We ran r2SCAN on YPdSn [P-62m] and found that its elastic constant C11 is 169 GPa, its elastic constant C12 is 64.8 GPa, its elastic constant C13 is 80.1 GPa, its elastic constant C33 is 137 GPa and its elastic constant C44 is 58.1 GPa. When Tl3RhO3 (thallium rhodium oxide) [P21/m, #11] is calculated with r²SCAN+rVV10, the ε′(633 nm) is 9.5 and the ε2 at 633 nm is 6.0. We ran r2SCAN on CeRhH (cerium rhodium hydride) [Cmc21, #36] and found that its rhodium electric field gradient (Vzz) is -21.5 ×10²¹ V/m², its electric field gradient asymmetry η at the rhodium nucleus is 0.53, its hydrogen electric field gradient (Vzz) is 0.93 ×10²¹ V/m², its electric field gradient asymmetry η at the hydrogen nucleus is 0.05, its size of the H NMR quadrupolar coupling CQ is 0.064 MHz and its highest zero-field quadrupole resonance frequency of the H nuclei is 0.049 MHz. When MgSnVF6 (magnesium tin vanadium fluoride) [P-31c, #163] is calculated with r²SCAN+U, the fractional change in magnetic moment per fractional change in volume is 0.01 and the bulk modulus is 70.7 GPa. We ran r2SCAN on Ba3Co4Si16 (barium cobalt silicide) [I4/mmm, #139] and found that its CIE 1976 lightness is 77, its redness (a*) is 0.00, its CIELAB b* (+ yellow, − blue) is 2 and its C*ab is 2. We ran r2SCAN on Cu7In intermetallic [Fm-3m, #225] and found that its shortest Cu–Cu bond length is 2.62 angstrom and its nearest-neighbour bond length d(Cu–In) is 2.62 angstrom. We ran r2SCAN on TaMoIr2 intermetallic [I4/mmm, #139] and found that its ΔHf is -0.5 eV/atom. We ran r²SCAN+rVV10 on TlKSiS3 [C2/m, #12] and found that its distance to the convex hull is 0.0 meV/atom, its E_coh per atom is 3.89 eV/atom, its ρ_calc is 3.85 g/cc and its DFT+SOC formation energy is -0.976 eV/atom. When MgRh3Zn4 intermetallic [P4/mmm, #123] is calculated with r2SCAN, the ε′(633 nm) is -5.3 and the ε2 at 633 nm is 20. When BaPdZrTe3 (barium palladium zirconium telluride) [P21/m, #11] is calculated with r²SCAN+rVV10, the ħω_p is 0.84 eV, the vF,rms is 2.54 ×10⁵ m/s, the product of electrical resistivity ρ and carrier mean free path λ is 193 ×10⁻¹⁶ Ω m², the minimum plasma energy ħω_p is 0.53 eV, the maximum plasma energy ħω_p is 1.12 eV and the product of resistivity and electron mean free path along the most favourable axis is 117 ×10⁻¹⁶ Ω m². When Cs4KLiFe2F12 [R-3m] is calculated with r²SCAN+U, the average partial charge on cesium by Bader partitioning is 0.93 e, the average partial charge on potassium by Bader partitioning is 0.89 e, the average partial charge on lithium by Bader partitioning is 0.91 e, the average partial charge on iron by Bader partitioning is 2.11 e and the average partial charge on fluorine by Bader partitioning is -0.81 e. We ran r2SCAN on VMgTeO6 [P-31c, #163] and found that its me* is 3.30 m₀. When FePt2Al4 [R-3m] is calculated with r2SCAN, the elastic constant C11 is 254 GPa, the elastic constant C12 is 114 GPa, the elastic constant C13 is 99.2 GPa, the elastic constant C33 is 266 GPa, the elastic constant C44 is 67.6 GPa and the elastic constant C14 is -7.5 GPa. We ran r²SCAN+U+rVV10 on In3Cr2Br9 [P3m1] and found that its opposite-spin valence band edge below the VBM is 0.09 eV and its E_CBM(opposite spin) − E_CBM is 0.08 eV. We ran r2SCAN on LiAgCu2Cl4 (lithium silver copper chloride) [I-42m, #121] and found that its energy spacing of the two uppermost valence bands is 0.00 eV. We ran r2SCAN on BaPbOsO6 (barium lead osmium oxide) [P312, #149] and found that its electron density-of-states effective mass is 6.8 m₀, its effective density of states for electrons at T = 300 K is 4.4e+20 cm^-3, its energy offset of the second conduction band from the first is 0.00 eV, its hole effective mass is 1.7 m₀, its density of states effective mass of holes is 3.7 m₀ and its hole effective density of states (Nv) at 300 K is 1.8e+20 cm^-3. When kurgantaite SrCaB5O9Cl·H2O is calculated with r2SCAN, the bulk modulus divided by modulus of rigidity is 1.66, the compressional wave velocity is 7.13 km s⁻¹, the transverse sound velocity is 4.12 km s⁻¹, the mean sound velocity vm is 4.57 km s⁻¹, the Debye temperature (ΘD) is 623 K and the theoretical minimum κL is 1.8 W/(m K). We ran r2SCAN on NiRu [Pmmn] and found that its mean atomic volume is 12 Å³/atom. We ran r²SCAN+rVV10 on Tl3Pr2PmS6 [C2/m] (remark: 4f levels left out) and found that its distance to the convex hull is 0.0 meV/atom, its ρ_calc is 6.13 g/cc and its DFT+SOC formation energy is -1.640 eV/atom. When USb2O6 [C2/m] is calculated with r²SCAN+rVV10, the uranium electric field gradient (Vzz) is -82.8 ×10²¹ V/m², the electric field gradient asymmetry η at the uranium nucleus is 0.61, the antimony electric field gradient (Vzz) is -40.9 ×10²¹ V/m², the electric field gradient asymmetry η at the antimony nucleus is 0.22, the size of the Sb NMR quadrupolar coupling CQ is 537 MHz and the highest zero-field quadrupole resonance frequency of the Sb nuclei is 159 MHz. When ε-ZrH2 [I4/mmm] is calculated with r2SCAN, the optical absorption per unit volume of a small spherical particle in water between 400 and 700 nm is 19 μm²/μm³ and the optical absorption per unit volume of a small spherical particle in water between 700 and 1350 nm is 5.9 μm²/μm³. We ran r2SCAN on Ba2In5Sn3 intermetallic [Ibam, #72] and found that its barium electric field gradient (Vzz) is 1.08 ×10²¹ V/m², its electric field gradient asymmetry η at the barium nucleus is 0.33, its size of the Ba NMR quadrupolar coupling CQ is 6.18 MHz and its highest zero-field quadrupole resonance frequency of the Ba nuclei is 3.14 MHz. We ran HSE06 on Na2CaNpCl8 (sodium calcium neptunium chloride) [P2/m, #10] and found that its calculated direct gap Eg^dir is 3.10 eV. We ran r2SCAN on Sc4Np4O11 (scandium neptunium oxide) [Pm, #6] and found that its distance to the convex hull is 48 meV/atom, its E_coh per atom is 6.92 eV/atom, its ρ_calc is 8.38 g/cc and its DFT+SOC formation energy is -3.460 eV/atom. We ran r2SCAN on BaMg6Ga2 intermetallic [P4/mmm, #123] and found that its ħω_p is 5.07 eV, its vF,rms is 7.99 ×10⁵ m/s, its product of electrical resistivity ρ and carrier mean free path λ is 16.3 ×10⁻¹⁶ Ω m², its minimum plasma energy ħω_p is 4.84 eV, its maximum plasma energy ħω_p is 5.50 eV and its product of resistivity and electron mean free path along the most favourable axis is 15.0 ×10⁻¹⁶ Ω m². When La4SbAsS2 [P2/m, #10] is calculated with r²SCAN+rVV10, the density of states at the Fermi energy including spin-orbit interaction is 0.40 per eV per atom. We ran r2SCAN on BaPt2Ga intermetallic [R-3m, #166] and found that its mean atoms-in-molecules (AIM) basin volume for Ba is 27.3 Å^3, its mean atoms-in-molecules (AIM) basin volume for Pt is 25.7 Å^3 and its mean atoms-in-molecules (AIM) basin volume for Ga is 16.1 Å^3. When RaCa2Y6O12 (radium calcium yttrium oxide) [P-6, #174] is calculated with r²SCAN + spin-orbit coupling, the valence-band spin splitting is 0.00 meV and the spin splitting ΔCB is 0.00 meV. We ran r²SCAN+rVV10 on TlSeS [C2, #5] and found that its ΔHf is -0.2 eV/atom. When Ni2InAs (nickel indium arsenide) [Pbcm, #57] is calculated with r2SCAN, the R at λ = 450 nm is 49 %, the R at λ = 550 nm is 54 %, the R at λ = 633 nm is 59 % and the R at λ = 650 nm is 59 %. When Cs3UNp2Se6 (cesium uranium neptunium selenide) [C2/m, #12] is calculated with r²SCAN+rVV10, the electron density-of-states effective mass is 0.57 m₀, the effective density of states for electrons at T = 300 K is 1.1e+19 cm^-3, the E(next same-spin CB) − E(lowest CB) is 0.27 eV, the absolute energy difference between the majority- and minority-spin conduction band edges is 0.39 eV, the hole effective mass is 3.3 m₀ and the density of states effective mass of holes is 5.0 m₀. We ran r²SCAN+rVV10 on La3SbN [P63/mmc, #194] and found that its unscreened Drude plasma energy is 3.02 eV, its smallest principal value of unscreened ħω_p is 2.94 eV, its energy of the lowest plasmon mode is 12.47 eV, its percentage of solar radiation absorbed by an opaque slab is 53 %, its light transmittance τv of a 10 nm layer is 54 % and its energy width ΔE of the hyperbolic window is 0.00 eV.